We ran PBE on tetragonal Al8As5Bi2Sb (space group I-42m, tetragonal) and found that its heat of formation is -0.26 eV per atom.
We ran PBE on orthorhombic GeO4Ti(0 1 0) surface (space group Cmmm, orthorhombic) (film thickness 6.5 Å) and found that its surface energy is 0.57 J m-2.
We ran PBE on rhombohedral Cd5SSe4 (space group R3m, rhombohedral) and found that its V/N is 29.0 Å³ per atom.
When orthorhombic GeSi4Sn (space group Imm2, orthorhombic) is calculated with PBEsol, the heat of formation is 0.06 eV per atom.
When a neutral Ni vacancy in PtPd3Ni2Si3 (space group Amm2) (36-atom cell, from the pure elements) is calculated with r2SCAN (remark: doubtful: it includes the strain energy of another functional's geometry), the formation energy E_f is 1.24 eV.
Experiment gives InN (P63mc) an electron affinity of 5.8 eV. We ran PBE on indium mononitride(11-20) surface (film thickness 7.2 Å) and found that its CBM depth below vacuum is 4.83 eV.
Experimentally, GaN (F-43m) has a band gap of 3.3 eV (zincblende, 0 K). When zinc-blende gallium mononitride (space group F-43m, cubic) is calculated with r2SCAN, the calculated band gap Eg is 2.17 eV.
When cubic tantalum gallium germanide Ta12Ga3Ge (space group Fm-3, cubic) is calculated with LDA (remark: doubtful: it includes the strain energy of another functional's geometry), the Ta3Ge–Ta3Ga mixing energy (Pm-3n endmembers as reference) is 3.485 meV atom⁻¹.